Within ωB97X-D3(BJ), the reactant adduct in the vapor-phase ligand-exchange step CuI + Si2H6 → CuH + SiH3SiH2I (spin-zero state) is found to have a Cu-I distance (bond that the reaction breaks) of 2.38 Å, a Cu-I Mayer bond order (bond that the reaction breaks) of 1.06, a Si-H distance (bond that the reaction breaks) of 1.57 Å, a Si-H Mayer bond order (bond that the reaction breaks) of 0.57, a Cu-H distance (bond that the reaction forms) of 1.63 Å and a Cu-H Mayer bond order (bond that the reaction forms) of 0.36.